First-principles data

- B4Al4P6SbAs (Imm2, no. 44): GGA-PBEsol formation energy referenced to the Amm2 phases of B2Al2P3As and B2Al2P3Sb 3.117 meV atom⁻¹